[r2SCAN+rVV10] BaPtBi [P63/mmc]: mass density = 9.71 g/cm^3, formation energy with respect to competing phases = 22 meV per atom, E_coh = 4.48 eV per atom, density of states at the Fermi level = 0.83 per eV per atom
[DFT-r2SCAN] Mg4Hg2In2Te [I4/mmm]: mass density = 6.86 g/cm^3, formation energy with respect to competing phases = 169 meV per atom, E_coh = 1.85 eV per atom, density of states at the Fermi level = 0.30 per eV per atom
[DFT-r2SCAN] MgGa3 [I4/mmm]: mass density = 5.43 g/cm^3, formation energy with respect to competing phases = 87 meV per atom, E_coh = 2.59 eV per atom, density of states at the Fermi level = 0.33 per eV per atom
[DFT-PBEsol] SrCaTl [Pnma]: mass density = 5.31 g/cm^3, density of states at the Fermi level = 0.84 per eV per atom
[vdW-DF3-opt2] alpha-ZrI2 [P21/m]: mass density = 6.07 g/cm^3, formation energy with respect to competing phases = -70 meV per atom
[DFT-r2SCAN] Sr2Cu2I [R-3m]: mass density = 4.90 g/cm^3, E_coh = 3.20 eV per atom, density of states at the Fermi level = 0.46 per eV per atom
[r2SCAN+rVV10] CsC2O2 [C2/m]: mass density = 3.54 g/cm^3, formation energy with respect to competing phases = 233 meV per atom, E_coh = 5.52 eV per atom
[r2SCAN+rVV10] zircon-type calcium chromate: mass density = 3.22 g/cm^3, formation energy with respect to competing phases = -167 meV per atom, E_coh = 5.46 eV per atom [measured: density 3.142 g/cm³ (chromatite, X-ray density from cell)]
[r2SCAN+D4] Ag2IF·H2O [P21]: mass density = 5.68 g/cm^3, formation energy with respect to competing phases = -23 meV per atom
[r2SCAN+rVV10] PbBrCl3 [P21/c]: mass density = 4.64 g/cm^3, formation energy with respect to competing phases = 32 meV per atom, E_coh = 2.60 eV per atom
[DFT-r2SCAN] GaGeS [R-3m]: mass density = 4.22 g/cm^3, E_coh = 3.69 eV per atom
[DFT-r2SCAN] manganese phosphide [P63/mmc]: mass density = 5.06 g/cm^3, E_coh = 3.86 eV per atom, density of states at the Fermi level = 0.524 per eV per atom [measured: MnP (Pnma): density 5.776 g/cm³ (X-ray)]
[DFT-r2SCAN] Li8Tc [R-3]: mass density = 1.56 g/cm^3, formation energy with respect to competing phases = 258 meV per atom, E_coh = 1.84 eV per atom, density of states at the Fermi level = 0.24 per eV per atom
[DFT-r2SCAN] RbCN [Pmmn]: mass density = 2.34 g/cm^3, formation energy with respect to competing phases = 102 meV per atom, E_coh = 4.75 eV per atom [measured: RbCN (Fm-3m): density 2.3 g/cm³]
[r2SCAN+rVV10] uranium(VI) oxide [Cmcm]: mass density = 8.30 g/cm^3, formation energy with respect to competing phases = 101 meV per atom, E_coh = 6.78 eV per atom [measured: UO3 (γ, monoclinic): density 8.01 g/cm³]
[r2SCAN+rVV10] Tl2BaBr4 [Pmmn]: mass density = 6.10 g/cm^3, E_coh = 3.42 eV per atom
[r2SCAN+rVV10] Rb2AgAuBr6 [C2/m]: mass density = 4.97 g/cm^3, formation energy with respect to competing phases = -10 meV per atom, E_coh = 2.77 eV per atom
[DFT-r2SCAN] lithium tungstate [P-1]: mass density = 5.86 g/cm^3, E_coh = 5.59 eV per atom
[DFT-r2SCAN] Ca4Pd6Ge7 [Im-3m]: mass density = 6.66 g/cm^3, formation energy with respect to competing phases = 51 meV per atom, E_coh = 4.23 eV per atom, density of states at the Fermi level = 0.28 per eV per atom
[r2SCAN+D4] BiIBr2 [C2/m]: mass density = 5.32 g/cm^3, formation energy with respect to competing phases = 43 meV per atom
[PBE+D3] ZrIBr [P21/m]: mass density = 5.84 g/cm^3
[r2SCAN+U] AlWO4 [C2/m]: mass density = 7.67 g/cm^3, formation energy with respect to competing phases = -22 meV per atom [measured: density 7.69 g/cm³ (single crystal)]
[DFT-r2SCAN] Ac4MgAlSi6 [P63/mmc]: mass density = 6.29 g/cm^3, formation energy with respect to competing phases = 23 meV per atom, E_coh = 4.54 eV per atom, density of states at the Fermi level = 0.36 per eV per atom
[DFT-r2SCAN] LaRhP [I41md]: mass density = 7.35 g/cm^3, formation energy with respect to competing phases = -21 meV per atom, E_coh = 5.65 eV per atom, density of states at the Fermi level = 0.53 per eV per atom
[DFT-r2SCAN] LiZnGe [P-6m2]: mass density = 5.00 g/cm^3, formation energy with respect to competing phases = -9 meV per atom, E_coh = 2.58 eV per atom, density of states at the Fermi level = 0.17 per eV per atom
[vdW-DF3-opt2] La2TeI2 [R-3m]: mass density = 5.79 g/cm^3, formation energy with respect to competing phases = 3 meV per atom, density of states at the Fermi level = 0.55 per eV per atom
[r2SCAN+rVV10] RbNaSe [P4/nmm]: mass density = 3.42 g/cm^3, formation energy with respect to competing phases = -47 meV per atom, E_coh = 2.86 eV per atom
[DFT-PBEsol] PtIrO4 [Cmmm]: mass density = 11.68 g/cm^3, density of states at the Fermi level = 0.71 per eV per atom
[r2SCAN+rVV10] CsRbCl2 [Pmma]: mass density = 3.77 g/cm^3, formation energy with respect to competing phases = 7 meV per atom, E_coh = 3.36 eV per atom
[DFT-r2SCAN] Na3LuF6 [Pc]: mass density = 4.36 g/cm^3, E_coh = 4.80 eV per atom
[DFT-r2SCAN] La3ZrSb2 [P-4m2]: mass density = 6.69 g/cm^3, formation energy with respect to competing phases = 152 meV per atom, E_coh = 4.66 eV per atom, density of states at the Fermi level = 0.77 per eV per atom
[r2SCAN+U] LiVPO4 [P4122]: mass density = 3.89 g/cm^3, formation energy with respect to competing phases = 47 meV per atom